Crystal, Case, Method, Mean bond length from In to the ligand's carbonyl O [Å], Average In–O_w bond distance [angstrom], Number of H-bonds donated by the solute to the outer waters, Number of hydrogen bonds donated to the solute by outer-shell water molecules
aqueous [In(C5HF6O2)(H2O)4]²⁺, "octahedral, singlet, ligand bound by 2 carbonyl O; ligand, in any protonation state: hexafluoroacetylacetonate", B3LYP-D4/C-PCM with 12 explicit outer waters, 2.196, 2.172, 8, 1